{"compound": "PtAgCu3", "space_group": "I4mm", "method": "r2SCAN+D3(BJ)", "density of states N(E) averaged over approximately E_F ± 0.4 eV [states/eV per atom]": 0.327}
{"compound": "Mg3Pt2Au", "space_group": "P4/mmm", "system": "Mg_Au[0] center, 54-atom cell", "method": "HSE06", "density of states N(E) averaged over approximately E_F ± 0.4 eV [states/eV per atom]": 0.210}
{"compound": "SrPd2GeP", "space_group": "I4mm", "system": "Pt_Pd center, 1 in 10", "method": "vdW-DF3-opt2", "density of states N(E) averaged over approximately E_F ± 0.4 eV [states/eV per atom]": 0.496}
{"compound": "Hf3Zr3In", "space_group": "P63/m", "method": "MS-PBEl", "density of states N(E) averaged over approximately E_F ± 0.4 eV [states/eV per atom]": 1.017}
{"compound": "TiS", "space_group": "P63/mmc", "system": "Br_S center, 1 in 18", "method": "LDA", "density of states N(E) averaged over approximately E_F ± 0.4 eV [states/eV per atom]": 0.674}
{"compound": "Hf3Co4Si4", "space_group": "Immm", "method": "AM05", "density of states N(E) averaged over approximately E_F ± 0.4 eV [states/eV per atom]": 0.649}
{"compound": "Mo3Cr2N5", "space_group": "P-6m2", "system": "C_i[0] center, 40-atom cell", "method": "optB86b-vdW", "density of states N(E) averaged over approximately E_F ± 0.4 eV [states/eV per atom]": 0.638}
{"compound": "CuNi3Sn2Sb", "space_group": "Cm", "method": "LDA", "density of states N(E) averaged over approximately E_F ± 0.4 eV [states/eV per atom]": 0.462}
{"compound": "Co2PtPd", "space_group": "P4/mmm", "system": "Li substituting for Pd, 25% Li", "method": "GGA-PBEsol", "density of states N(E) averaged over approximately E_F ± 0.4 eV [states/eV per atom]": 1.187, "degree of spin polarisation around E_F [%]": -64.71, "total spin moment per cell [μB]": 16.65, "largest on-site spin moment [μB]": 1.871}
{"compound": "ScCo2NiC", "space_group": "P4/mmm", "system": "neutral Ni vacancy, 30-atom cell", "method": "r2SCAN+rVV10", "density of states N(E) averaged over approximately E_F ± 0.4 eV [states/eV per atom]": 0.552}
{"compound": "MgMo2Si2", "space_group": "P4/mbm", "system": "W substituting for Mo, 1 in 12", "method": "HLE17", "density of states N(E) averaged over approximately E_F ± 0.4 eV [states/eV per atom]": 0.229}
{"compound": "ScMnFe4", "space_group": "F-43m", "method": "GGA-PBEsol", "density of states N(E) averaged over approximately E_F ± 0.4 eV [states/eV per atom]": 1.051, "degree of spin polarisation around E_F [%]": 29.79, "largest on-site spin moment [μB]": 3.224}